Compound & Functional & Remark & Spacing [Å] \\
\hline
Ag(001) on SiC(11−20) (4H structure) & r2SCAN+rVV10 & - & 2.02 \\
W(110) coating on B-type pentoxide-type Nb2O5(111) & r2SCAN+rVV10 & - & 1.40 \\
Mo(110) coating on orthorhombic perovskite-type NaTaO3(120) & r2SCAN+rVV10 & - & 1.29 \\
Ir(001) on Al-ended AlB2(0001) (aluminium diboride structure) & r2SCAN+rVV10 & - & 1.70 \\
Na(110) coating on Al2O3(0001) (corundum type) & r2SCAN+rVV10 & - & 1.32 \\
Nb(110) coating on Ti-terminated tetragonal perovskite-type PbTiO3(100) & r2SCAN+rVV10 & - & 1.69 \\
W(110) coating on lithium niobate-type LiNbO3(11−20) & r2SCAN+rVV10 & - & 1.40 \\
TiN(001) coating on tugarinovite-type MoO2(−101) & r2SCAN+rVV10 & - & 1.99 \\
V(110) coating on rhombohedral trifluoride-type AlF3(01−12) & r2SCAN+rVV10 & - & 1.42 \\
Nb(110) coating on fluorite-type CdF2(111) & r2SCAN+rVV10 & - & 1.37 \\
Sr(001) on HfC(110) (rock salt structure) & r2SCAN+rVV10 & - & 2.04 \\
Pt(111) on B2O3(01−11) (trigonal boria structure) & r2SCAN+rVV10 & - & 2.68 \\
Nb(110) on LaAlO3(11−20) (rhombohedral perovskite structure) & r2SCAN+rVV10 & - & 1.62 \\
Li(110) on Pd-ended PdCoO2(0001) (delafossite structure) & r2SCAN+rVV10 & - & 1.87 \\
W(110) coating on trigonal boria-type B2O3(01−11) & r2SCAN+rVV10 & - & 2.16 \\
Rh(001) coating on zircon-type ScPO4(100) & r2SCAN+rVV10 & - & 1.96 \\
V(110) coating on MnP-type IrSi(011) & r2SCAN+rVV10 & - & 1.76 \\
Ti(0001) coating on zircon-type ZrSiO4(100) & r2SCAN+rVV10 & - & 1.59 \\
Rh(111) coating on lithium niobate-type LiNbO3(11−20) & r2SCAN+rVV10 & - & 1.69 \\
Ir(111) coating on Si3N4(10−10) (β-silicon nitride type) & r2SCAN+rVV10 & - & 1.95 \\
Al(111) coating on rutile-type IrO2(110) & r2SCAN+rVV10 & - & 0.87 \\
Ag(111) on ZrC(110) (rock salt structure) & r2SCAN+rVV10 & - & 2.31 \\
Be(0001) coating on fluorite-type CaF2(111) & r2SCAN+rVV10 & - & 2.14 \\
Pd(001) coating on TiO2(101) (anatase type) & r2SCAN+rVV10 & - & 1.75 \\
Sc(0001) coating on rhombohedral trifluoride-type AlF3(11−20) & r2SCAN+rVV10 & the interface didn't stay intact & 1.01 \\
NiAl(110) coating on anti-anatase-type Mo2N(101) & r2SCAN+rVV10 & - & 1.63 \\
Re(0001) coating on rock salt-type MgO(110) & r2SCAN+rVV10 & - & 2.26 \\
Sb(0001) coating on HfO2(110) (polar orthorhombic hafnia type) & r2SCAN+rVV10 & - & 2.61 \\
Al(111) coating on wurtzite-type BeO(10−10) & r2SCAN+rVV10 & - & 2.47 \\
Zn(0001) on MgGa2O4(001) (spinel structure) & r2SCAN+rVV10 & - & 2.66 \\
Ta(110) coating on Si-terminated W5Si3-type W5Si3(110) & r2SCAN+rVV10 & - & 1.77 \\
Au(111) on CaO(001) (rock salt structure) & r2SCAN+rVV10 & - & 2.79 \\